PBEsol gives Nb3TaO8 [C222] (-2% biaxial strain in the (100) plane) (remark: doubtful) a near-Fermi-level density of states (DOS, window half-width ≈ 0.4 eV) of 0.202 states/eV per atom.